DFT results

optB88-vdW run on WNbSe2Te2 (space group P3m1, no. 156), neutral Se on the W site, pure-element reservoirs, 24-atom supercell (remark: doubtful: it includes the strain energy of another functional's geometry) finished: formation energy = 3.65 eV